In experiments on unstrained GaN (zincblende, F-43m), the band gap is 3.27 eV (direct). HSE06@PBE gives zinc-blende gallium nitride (F-43m) (under biaxial strain of +2.4% in the (001) plane, other dimensions fixed) a calculated smallest direct gap of 2.574 eV.
PW91 predicts that Ag4Bi (Ccce) has a volume of 22 Å³ per atom.
PBEsol predicts that ordered Cd0.2Hg0.4Zn0.4Te (Imm2) (+0.75% axial strain in the [100] direction) has a longest distance from Zn to its first shell of neighbours of 2.667 Å and a mean transverse strain of -0.239 %.
PBE predicts that MnPtTe2 (Pmma) (-1% uniaxial strain along [100]) has a magnetic moment of 0.8 μB per atom.
PBEsol predicts that HfTiV2N4 (P2/m) (+3% biaxial strain in the (001) plane, other dimensions held) has a calculated band gap of 0.0 eV.
CHGNet 0.3.0 (machine-learned potential) gives LiO4V2 (Fd-3m) (under biaxial strain of +0.75% in the (001) plane) an energy relative to the unstrained cell of -0.343 meV/atom and a mean in-plane stress, positive in tension of -0.065 GPa.
r2SCAN gives CuBiF4 (R-3m) (at 2.5 GPa) a calculated band gap of 1.1 eV.
SevenNet-l3i5 (machine-learned potential) predicts that O6Si2Sn (C2) (under biaxial strain of -2.4% in the (100) plane) has an energy relative to the unstrained cell of 3.167 meV/atom and a mean in-plane stress, positive in tension of -1.461 GPa.